DFT results

According to GGA-PBEsol, Ba2AlGeSi2 [P-6m2, hexagonal] has a ρ of 4.59 g/cm3 and a DOS at the Fermi level of 0.48 per eV per atom.
According to r2SCAN+rVV10, CsSeS [C2/c, monoclinic] has a ρ of 3.71 g/cm3, an energy relative to competing phases of 62 meV atom⁻¹ and a cohesive energy Ec of 3.00 eV atom⁻¹.
At the r²SCAN level, Na2Ni3S4 [Fddd] shows an average volume per atom of 18 Å3/atom.
At the r²SCAN level, PbGe2Br3Cl3 [P3] shows an ε∞ of 4.71.